Calculated properties

[LDA] orthorhombic Fe1 Mg1 O2 [Pmmm, no. 47], biaxially strained by +1% in the (001) plane: largest single-site spin moment (m_max) = 3.267 Bohr magnetons, strain energy = 1.705 meV atom⁻¹, average in-plane stress (tensile positive) = 3.326 GPa
[PBEsol] trigonal Cd1 Mg4 O6 Zn1 [P-3m1, no. 164], +1% axial strain in the [11-20] direction: directionally averaged hole effective mass (harmonic mean) = 1.250 m₀, strain energy = 0.670 meV atom⁻¹, uniaxial stress σ (positive in tension) = 2.319 GPa
[PBE+SOC] TaMo [Cmmm]: formation energy per atom = -0.1 eV atom⁻¹
[PBEsol] monoclinic Al2 B3 N5 [C2, no. 5], biaxially strained by +3% in the (001) plane: maximum first-shell bond length around aluminum = 1.888 Å, strain component in the direction normal to (001) = -1.673 %